According to r²SCAN+rVV10, a (100)-oriented ordered Mg0.2Zn0.8Se surface (space group I-4, tetragonal) has a surface energy of 0.68 J/m².

At the r2SCAN level, the (101) surface of CuIn3Se5 (space group P1) shows a surface energy of 0.38 J/m².

According to r2SCAN, the (101) surface of GeO2 (space group Fdd2) (remark: perhaps lowered by a distortion) has a surface energy of 0.65 J/m².

At the r²SCAN+rVV10 level, a (120)-oriented NiPdSi2 surface (space group Pmc21, orthorhombic) (NM calculation) shows a surface energy of 1.81 J/m².

According to r2SCAN, the (11-1) surface of FeSi4P4 (space group P1) (no spin) (remark: may be polar) has a surface energy of 1.33 J/m².

At the r2SCAN level, a (001)-oriented BaSrMo2O6 surface (space group P4/mmm, tetragonal) shows a surface energy of 1.31 J/m².

At the r2SCAN level, a (21-31)-oriented Ca4PtO6 surface (space group R-3c, rhombohedral) shows a surface energy of 1.29 J/m².

At the PBEsol level, a (110)-oriented Ti5Nb3 surface (space group P4/mmm, tetragonal) shows a surface energy of 2.16 J/m².

According to r2SCAN, the (20-21) surface of LaMg3Ga2 (space group P6/mmm) has a surface energy of 0.86 J/m².

At the r2SCAN level, the (310) surface of Ti3TlC (space group Pm-3m) shows a surface energy of 2.17 J/m².

According to r2SCAN, a (401)-oriented Sc4Pd2In5 surface (space group Pbam, orthorhombic) has a surface energy of 1.02 J/m².

According to r2SCAN, a (011)-oriented La2NiPtO6 surface (space group P21/c, monoclinic) has a surface energy of 1.37 J/m².

According to PBEsol, a (131)-oriented C49 HfSi2 surface (space group Cmcm, orthorhombic) has a surface energy of 1.75 J/m².

According to PBEsol, a (112)-oriented ZrMo7 surface (space group P4/mmm, tetragonal) has a surface energy of 2.90 J/m².

At the r2SCAN level, the (112) surface of Ga4GeSb2Se (space group I-4) (remark: may be polar) shows a surface energy of 0.65 J/m².

According to r²SCAN+rVV10, a (111)-oriented Ti2ReHg surface (space group Fm-3m, cubic) has a surface energy of 2.23 J/m².

At the r2SCAN level, the (001) surface of Pd4InGe (space group Pmc21) shows a surface energy of 1.30 J/m².

According to r²SCAN+rVV10, the (110) surface of ZnInAsTe (space group I212121) has a surface energy of 0.62 J/m².

According to r²SCAN+U, a (210)-oriented KNiPO4 surface (space group Pna21, orthorhombic) (remark: perhaps lowered by a distortion) has a surface energy of 0.58 J/m².

At the r2SCAN level, a (11-22)-oriented CdSe surface (space group P63mc, hexagonal) shows a surface energy of 0.47 J/m².

At the r²SCAN+U level, the (10-14) facet of tusionite (MnSn(BO3)2) shows a surface energy of 0.97 J/m².

At the r2SCAN level, the (10-12) surface of Nb4W2Mo3 (space group P-3m1) shows a surface energy of 3.29 J/m².

At the r²SCAN+rVV10 level, the (13-3) surface of MgCd2Te3 (space group Cc) shows a surface energy of 0.41 J/m².

According to r²SCAN+rVV10, a (10-11)-oriented AsTe3 surface (space group R-3m, rhombohedral) (remark: perhaps lowered by a distortion) has a surface energy of 0.26 J/m².